Computed values

Q: What does GGA-PBEsol give for rutile TiO2 with 1 Sn for Ti in 8 formula units ((110) film clamped to the lattice of RuO2, space group Cm) (remark: not checked against measurements)?
A: The lowest Γ-point optical phonon frequency (24-atom cell, no LO-TO splitting) is 29 cm^-1 and the ω$_{max}$(Γ) (optical modes, 24-atom cell, no LO-TO splitting) is 805 cm^-1.

Q: What does GGA-PBEsol give for TiO$_2$ in its anatase form (pseudomorphic (101) layer, equibiaxial strain -2%, crystal symmetry C2/m) (remark: not checked against measurements)?
A: The lowest Γ-point optical phonon frequency (24-atom cell, no LO-TO splitting) is 59 cm^-1 and the ω$_{max}$(Γ) (optical modes, 24-atom cell, no LO-TO splitting) is 830 cm^-1.

Q: What does GGA-PBEsol give for perovskite SrTiO$_3$:Ba (4 Ba_Sr per 8 f.u.) (one quasi-random cell, (111) film at +2% biaxial strain, space group Cc) (remark: not checked against measurements; for one orientation of the dopants)?
A: The lowest Γ-point optical phonon frequency (40-atom cell, no LO-TO splitting) is 81 cm^-1 and the ω$_{max}$(Γ) (optical modes, 40-atom cell, no LO-TO splitting) is 781 cm^-1.

Task: estimate the GGA-PBEsol result for rutile TiO$_2$ with 2 Al_Ti and 1 V_O per 16-f.u. cell (film orientation: (110), in-plane lattice: clamped to MoO$_2$, space group: P1, configuration: lowest in energy found) (remark: not checked against measurements; the rutile cell can't hold a distortion that may lower it; for one orientation of the dopants).
Answer: lowest Γ-point optical phonon frequency (47-atom cell, no LO-TO splitting) 40 cm^-1 and ω$_{max}$(Γ) (optical modes, 47-atom cell, no LO-TO splitting) 892 cm^-1

Task: estimate the GGA-PBEsol result for rutile-structured TiO$_2$ (space group C2, (111) layer strained 25% of the way from its unstrained lattice to that of SnO$_2$) (remark: not checked against measurements; its symmetry isn't settled).
Answer: lowest Γ-point optical phonon frequency (24-atom cell, no LO-TO splitting) 11 cm^-1 and ω$_{max}$(Γ) (optical modes, 24-atom cell, no LO-TO splitting) 781 cm^-1

Q: What does GGA-PBEsol give for rutile-structured TiO$_2$ (C2/m structure, constrained to the RhO$_2$ lattice in the (111) film plane) (remark: not checked against measurements; its symmetry isn't settled)?
A: The lowest Γ-point optical phonon frequency (24-atom cell, no LO-TO splitting) is 9 cm^-1 and the ω$_{max}$(Γ) (optical modes, 24-atom cell, no LO-TO splitting) is 826 cm^-1.

Q: What does GGA-PBEsol give for rutile TiO2 with 1 Sn for Ti in 8 formula units ((001) film at -2% biaxial strain, space group C2/m) (remark: not checked against measurements; functionals give different space groups)?
A: The lowest Γ-point optical phonon frequency (24-atom cell, no LO-TO splitting) is 34 cm^-1 and the ω$_{max}$(Γ) (optical modes, 24-atom cell, no LO-TO splitting) is 821 cm^-1.

Q: What does GGA-PBEsol give for (Ta, N) co-substituted perovskite SrTiO$_3$ (1 Ta on Ti sites and 1 N on O sites per 4 formula units) (lowest in energy of the arrangements tried, cell shape and volume relaxed, space group P4) (remark: not checked against measurements)?
A: The lowest Γ-point optical phonon frequency (20-atom cell, no LO-TO splitting) is 64 cm^-1 and the ω$_{max}$(Γ) (optical modes, 20-atom cell, no LO-TO splitting) is 895 cm^-1.

Q: What does GGA-PBEsol give for Ge-doped anatase TiO$_2$ (4 Ge replacing Ti per 8 f.u.) (one special quasirandom structure, stress-free, space group P2221) (remark: not checked against measurements)?
A: The lowest Γ-point optical phonon frequency (24-atom cell, no LO-TO splitting) is 74 cm^-1 and the ω$_{max}$(Γ) (optical modes, 24-atom cell, no LO-TO splitting) is 812 cm^-1.

Task: estimate the GGA-PBEsol result for anatase TiO2 with 1 Zn for Ti and 1 O vacancy in 16 formula units (lowest arrangement found, stress-free, space group Pm) (remark: not checked against measurements).
Answer: lowest Γ-point optical phonon frequency (47-atom cell, no LO-TO splitting) 53 cm^-1 and ω$_{max}$(Γ) (optical modes, 47-atom cell, no LO-TO splitting) 934 cm^-1

Task: estimate the GGA-PBEsol result for anatase TiO2 with 1 Pb for Ti and 2 F for O in 8 formula units (lowest arrangement found, stress-free, space group P-42m) (remark: not checked against measurements).
Answer: lowest Γ-point optical phonon frequency (24-atom cell, no LO-TO splitting) 53 cm^-1 and ω$_{max}$(Γ) (optical modes, 24-atom cell, no LO-TO splitting) 820 cm^-1

Q: What does GGA-PBEsol give for perovskite-phase SrSnO$_3$ (orthorhombic Pnma film, (001) epitaxy, isotropic in-plane strain +3%) (remark: not checked against measurements)?
A: The lowest Γ-point optical phonon frequency (20-atom cell, no LO-TO splitting) is 82 cm^-1 and the ω$_{max}$(Γ) (optical modes, 20-atom cell, no LO-TO splitting) is 681 cm^-1.

Task: estimate the GGA-PBEsol result for perovskite-phase CaZrO$_3$ (pseudomorphic (111) layer, equibiaxial strain +2%, crystal symmetry P21/c) (remark: not checked against measurements).
Answer: lowest Γ-point optical phonon frequency (20-atom cell, no LO-TO splitting) 80 cm^-1 and ω$_{max}$(Γ) (optical modes, 20-atom cell, no LO-TO splitting) 747 cm^-1

Q: What does GGA-PBEsol give for Ge-doped rutile TiO$_2$ (1 Ge replacing Ti in 8 formula units) (film orientation: (001), biaxial strain: +2%, SG: P1) (remark: not checked against measurements)?
A: The lowest Γ-point optical phonon frequency (24-atom cell, no LO-TO splitting) is 26 cm^-1 and the ω$_{max}$(Γ) (optical modes, 24-atom cell, no LO-TO splitting) is 771 cm^-1.

Q: What does GGA-PBEsol give for RP-phase Ba$_2$HfO$_4$ (pseudomorphic (001) layer, equibiaxial strain 0%, crystal symmetry I4/mmm) (remark: not checked against measurements)?
A: The lowest Γ-point optical phonon frequency (28-atom cell, no LO-TO splitting) is 38 cm^-1 and the ω$_{max}$(Γ) (optical modes, 28-atom cell, no LO-TO splitting) is 801 cm^-1.

Task: estimate the GGA-PBEsol result for perovskite BaTiO3 with 2 Nb for Ti and 1 Ba vacancy in 8 formula units (lowest arrangement found, stress-free, space group Cm) (remark: not checked against measurements).
Answer: lowest Γ-point optical phonon frequency (39-atom cell, no LO-TO splitting) 92 cm^-1 and ω$_{max}$(Γ) (optical modes, 39-atom cell, no LO-TO splitting) 813 cm^-1

Q: What does GGA-PBEsol give for perovskite-phase PbTiO$_3$ ((001) film coherently strained by -1% in plane, Cm space group) (remark: not checked against measurements; functionals give different space groups)?
A: The lowest Γ-point optical phonon frequency (20-atom cell, no LO-TO splitting) is 43 cm^-1 and the ω$_{max}$(Γ) (optical modes, 20-atom cell, no LO-TO splitting) is 792 cm^-1.

Task: estimate the GGA-PBEsol result for Ruddlesden-Popper Sr$_3$Ti$_2$O$_7$ with 1 Sr replaced by Ca per 2 formula units (sp. gr. P1, zero external stress) (remark: not checked against measurements).
Answer: lowest Γ-point optical phonon frequency (24-atom cell, no LO-TO splitting) 75 cm^-1 and ω$_{max}$(Γ) (optical modes, 24-atom cell, no LO-TO splitting) 810 cm^-1

Q: What does GGA-PBEsol give for TiO$_2$:Al,F (rutile, 1 Al_Ti + 1 F_O in 8 f.u.) (most stable candidate in the search, +2% biaxially strained (001) layer with monoclinic Cm symmetry) (remark: not checked against measurements)?
A: The lowest Γ-point optical phonon frequency (24-atom cell, no LO-TO splitting) is 18 cm^-1 and the ω$_{max}$(Γ) (optical modes, 24-atom cell, no LO-TO splitting) is 790 cm^-1.

Q: What does GGA-PBEsol give for TiO$_2$ (anatase, 16 f.u.) with 2 of the Ti sites occupied by Gd and 1 of the O sites vacant (lowest in energy of the arrangements tried, cell shape and volume relaxed, space group P1) (remark: not checked against measurements; the anatase cell is probably only metastable)?
A: The lowest Γ-point optical phonon frequency (47-atom cell, no LO-TO splitting) is 50 cm^-1 and the ω$_{max}$(Γ) (optical modes, 47-atom cell, no LO-TO splitting) is 868 cm^-1.

Q: What does GGA-PBEsol give for perovskite SrTiO$_3$:Ba (3 Ba_Sr per 4 f.u.) (lowest arrangement found, (001) film at +3% biaxial strain, space group Pmm2) (remark: not checked against measurements; for one orientation of the dopants)?
A: The lowest Γ-point optical phonon frequency (20-atom cell, no LO-TO splitting) is 66 cm^-1 and the ω$_{max}$(Γ) (optical modes, 20-atom cell, no LO-TO splitting) is 778 cm^-1.

Task: estimate the GGA-PBEsol result for rutile TiO$_2$ with 2 Y_Ti and 1 V_O per 8-f.u. cell (film orientation: (001), biaxial strain: 0%, configuration: lowest-energy found, space group: Imm2) (remark: not checked against measurements).
Answer: lowest Γ-point optical phonon frequency (23-atom cell, no LO-TO splitting) 48 cm^-1 and ω$_{max}$(Γ) (optical modes, 23-atom cell, no LO-TO splitting) 809 cm^-1

Q: What does GGA-PBEsol give for (La, Ga) co-substituted perovskite CaTiO$_3$ (4 La on Ca sites and 4 Ga on Ti sites per 8 formula units) (one special quasirandom structure, stress-free, space group P1) (remark: not checked against measurements)?
A: The lowest Γ-point optical phonon frequency (40-atom cell, no LO-TO splitting) is 70 cm^-1 and the ω$_{max}$(Γ) (optical modes, 40-atom cell, no LO-TO splitting) is 768 cm^-1.

Task: estimate the GGA-PBEsol result for perovskite-phase BaTiO$_3$ ((001) film at +3% biaxial strain, space group Amm2) (remark: not checked against measurements).
Answer: lowest Γ-point optical phonon frequency (20-atom cell, no LO-TO splitting) 94 cm^-1 and ω$_{max}$(Γ) (optical modes, 20-atom cell, no LO-TO splitting) 769 cm^-1